RPBE//r²SCAN+rVV10 predicts that the reaction Zr(NMe2)3* + F* + HNMe2(g) → Zr(NMe2)4* + HF(g) at a top Zr atom (originally bonded to 6 F) on ZrF4 (amorphous) (1.39 nm² slab cell) (remark: not checked against measurements; a state may be metastable; one site of one small amorphous model) has a reaction energy of the ligand's uptake of 1.95 eV.